At the optB88-vdW level, Al substituting for Mg (site 4 of 5) in Mg12In3Ga (space group P4/mmm) (1 in 48) shows an electronic DOS in a window of about ±0.4 eV centered on the Fermi energy of 0.355 states/eV per atom.
According to PBEsol, the point defect Vac_Ir× in CuIrSc₂ (space group P4/mmm) (32-atom simulation cell) has an electronic DOS in a window of about ±0.4 eV centered on the Fermi energy of 0.661 states/eV per atom.